First-principles data

DFT (r2SCAN) run on ordered Mg₀.₅Zn₀.₅Mn (space group P3m1, #156), (101̄0) surface plane finished: surface formation energy = 1.20 J m⁻²
r²SCAN+rVV10 run on W6Fe7 (space group R-3m) finished: largest site-resolved magnetic moment = 2.60 μB, spontaneous magnetization = 0.00 T, magnitude of the spin polarisation of the Fermi-level density of states = 0.00 %, energy of the lowest non-ferromagnetic order relative to the ferromagnetic state = -10.5 meV per magnetic atom
DFT (r2SCAN) run on MnInGaAlO6 (space group P31m), transition: Curie finished: energy of the spin-disordered state relative to the magnetically ordered state = 69 meV per spin, local magnetic moment ratio m_disordered/m_ordered = 102 %, pressure change ΔP induced by magnetic disorder = 0.4 GPa
r²SCAN+rVV10 run on AuAl₂TiS₅ (space group Pm, #6) finished: largest site-resolved magnetic moment = 0.76 μB, spontaneous magnetization = 0.00 T, magnitude of the spin polarisation of the Fermi-level density of states = 0.00 %, energy of the lowest non-ferromagnetic order relative to the ferromagnetic state = -7 meV per magnetic atom
r²SCAN+U run on CaMg9V5O15 (space group Cm) finished: incompressibility = 167 GPa
DFT (r2SCAN) run on SrAuSnF₇ (space group Pc, #7) finished: volume = 15.1 A^3/atom
DFT (r2SCAN) run on ScMo2N3 (space group Cmcm) finished: largest site-resolved magnetic moment = 0.42 μB, spontaneous magnetization = 0.00 T, magnitude of the spin polarisation of the Fermi-level density of states = 0.00 %, energy of the lowest non-ferromagnetic order relative to the ferromagnetic state = -7 meV per magnetic atom
r²SCAN+rVV10 run on Cs₂Ba₃Bi₄ (space group Pnma, #62) finished: net spin moment = 0.00 μ_B/atom
hybrid DFT (HSE06) run on MgMo₃Co₄Ge₄ (space group I4̄2m, #121) finished: calculated Eg (direct) = 1.11 eV
DFT (r2SCAN) run on ordered In₀.₅Ga₀.₅RuO₃ (space group R32, #155) finished: net spin moment = 0.00 μ_B/atom
r²SCAN+rVV10 run on CrHfTiO₇ (space group P3̄, #147) finished: volume = 12.7 A^3/atom
DFT (r2SCAN) run on VMoCoAgZnSi (space group P1, #1) finished: volume = 13.4 A^3/atom